Simulation summary

## free-standing (110) slab of nonpolar orthorhombic (Pbcn) Hf$_{0.5}$Zr$_{0.5}$O$_2$ with 2 cation layers, indexed on a 5.0 × 5.7 × 5.2 Å cell, Hf and Zr in alternate planes, bare
one-shot HSE06 on r2SCAN+rVV10 orbitals and geometries results
remark: not checked against measurements; the film left that phase as it relaxed, and what it became depends on the search; the k-mesh can miss a band edge
IP (average of both sides): 7.36 eV
electron affinity χ (two-surface average): 1.55 eV
theoretical band gap (counting any surface states): 5.81 eV

## a free-standing (100) film of 8 cation layers cut from tetragonal (P42/nmc) HfO2, indexed on a 3.6 × 3.6 × 5.2 Å cell, with 1 H2O taken up on each face per 37 Å² cell
r2SCAN+rVV10 results
remark: the same calculation in HSE06 missed its lab check; it may have no barrier to the lower form; sensitive to the arrangement of H; only metastable; the k-mesh can miss a band edge
ionisation potential from the bulk valence band maximum at the higher-vacuum-level face: 7.88 eV
ionisation potential from the bulk valence band maximum at the lower-vacuum-level face: 6.78 eV